C replacing O, plus added H, near the interface of an amorphous Al2O3 layer on amorphous In3GaZn2O8, d_int = 0.3 Å (in a-Al2O3, from interface #1) | HISS (remark: one site in one model; a metastable level in HSE06; the glass itself may hold the carrier; the same calculation in HSE06 missed its lab check) | 0/-1 trap level above the valence band edge of amorphous In3GaZn2O8 2.21 eV